c-Si, Sc interstitial, charge +1, spin 1, about C3v symmetry, nucleus: Si with 4 Si at 2.32 to 2.49 Å and 1 Sc at 2.51 Å, 2.51 Å from the atom with the most spin, mean of 3 alike / HSE06 (remark: the ground state is unsure; the isotropic part lacks core polarization) / ²⁹Si isotropic hf coupling (Axx + Ayy + Azz)/3: -25.7 MHz / anisotropic part b of the silicon-29 hyperfine interaction (where A∥ = a + 2b): -1.89 MHz